| Formula | Symmetry | System | Functional | Remark | Surface energy γ [J/m2] |
|---|---|---|---|---|---|
| MnCo3 | Pmmm | (110) surface, 8.1 Å film | r2SCAN | doubtful: it includes the strain energy of another functional's geometry | 1.84 |